N on O's site in amorphous In-Ga-Zn oxide (In:Ga:Zn = 1:1:2), at an O site originally bonded to Ga at 1.86 Å, Ga at 1.88 Å, Zn at 1.99 Å; r2SCAN meta-GGA (remark: a learned potential made the glass; not checked against measurements, and a related check on crystals missed; a single hole may be bound too weakly; one site in one model; includes a lasting rearrangement of the glass; the holes would rather be in the valence band); effective correlation energy U 0.99 eV
amorphous In-Ga-Zn oxide (In:Ga:Zn = 2:2:1), O atom (bonded to 1 In, 1 Ga and 1 Zn; 3.51 Å from the defect) at interstitial H (charge -1; as H on metal; nearest metals In at 1.8 Å, In at 2.1 Å, Ga at 3.3 Å, Zn at 3.4 Å and In at 3.6 Å); HSE06 on r²SCAN geometries (remark: such values missed their lab check; a learned potential made the glass; usually not the lowest form at this charge); quadrupole coupling C_Q of ¹⁷O 5.98 MHz
the aqueous cleavage of the Si-O bond of Si(NH2)2(OH)-OSiH3 (a cluster model of silicon oxynitride) by water (helped by H3PO4), 3 further explicit waters, etchant at 1 mol/L, associative path; PBE0-D3(BJ)/SMD//B3LYP-D4 (remark: this method missed its lab check); Gibbs energy of the reactant complex relative to the separated reactants (25 °C) -12.0 kJ/mol; Gibbs energy of the first intermediate relative to the separated reactants (adduct, 25 °C) -35.4 kJ/mol; Gibbs energy of the second transition state relative to the separated reactants (H transfer, 25 °C) -22.0 kJ/mol; Gibbs energy of the second intermediate relative to the separated reactants (adduct, 25 °C) -62.2 kJ/mol; Gibbs energy of the third transition state relative to the separated reactants (Si-O forms, 25 °C) -25.3 kJ/mol; Gibbs energy of the third intermediate relative to the separated reactants (adduct, 25 °C) -51.3 kJ/mol
TiSi (space group Pnma), free-standing 0.59 nm diameter [100] nanowire, 12 atoms per repeat, as Ti6Si6; RPBE on rescaled r²SCAN geometries (remark: not checked against measurements; partly reconstructed from the ideal cut); excess energy over the bulk crystal (0 K) 1.215 eV/atom; excess energy per nominal surface area (0 K) 1.90 J/m²